We ran PBEsol on Be1 Cu2 S2 (I4/mmm, No. 139) and found that its formation energy from the elements is 0.21 eV per atom.